{"formula": "Al2GaInO6", "sg": "R3", "xc": "r2SCAN", "remark": "doubtful", "directionally averaged hole effective mass (harmonic mean) [m0]": 1.762}
{"formula": "AlN", "sg": "Fm-3m", "case": "+2.4% shear strain between [001] and [110]", "xc": "MEAM (force field)", "elastic strain energy [meV per atom]": 4.175, "shear stress τ [GPa]": 6.525}
{"formula": "alpha-GeTe", "case": "-1% biaxial strain in the (0001) plane", "xc": "PBE", "softest optical mode frequency at q = 0 (negative if unstable) [cm-1]": 104.1}
{"formula": "BiGe2SbSe4Te", "sg": "Cm", "case": "-2.4% biaxial strain in the (100) plane", "xc": "PBE", "d_max from Ge to its first coordination shell [Å]": 2.923, "strain perpendicular to the (100) plane [%]": 1.897}
{"formula": "Si7Sn5", "sg": "Cm", "xc": "PET-OMat-S (machine-learned potential)", "remark": "without LO-TO splitting", "highest phonon wavenumber at q = 0 (without LO–TO splitting) [cm-1]": 445}
{"formula": "AsBiCd2Te6", "sg": "P31m", "xc": "PBE", "enthalpy of formation [eV atom⁻¹]": -0.06}
{"formula": "GeSi7", "sg": "Amm2", "xc": "GFN1-xTB (tight binding)", "softest optical mode frequency at q = 0 (negative if unstable) [cm-1]": 76.86}
{"formula": "CoIn3Lu2", "sg": "P6_3/mmc", "case": "+1.2% uniaxial strain along [0001]", "xc": "PBEsol", "mean lateral strain ε_lat [%]": -0.288}
{"formula": "MnFeCoNi", "sg": "Pmm2", "xc": "PBEsol", "lattice constant a [Å]": 2.481, "lattice constant b [Å]": 3.470, "c [Å]": 4.946, "crystal density [g/cm^3]": 8.907, "avg. NN distance r_NN [Å]": 2.452}
{"formula": "Ni", "sg": "Fm-3m", "xc": "PBE", "bulk modulus [GPa]": 195, "expt.": "bulk modulus = 188 GPa (fcc, 0 K)"}
{"formula": "CuGaSSe", "sg": "Cc", "xc": "RPBE", "volume [Å³/atom]": 22.3}
{"formula": "AlTh", "sg": "Cmcm", "xc": "LDA", "volume [Å³/atom]": 25.4}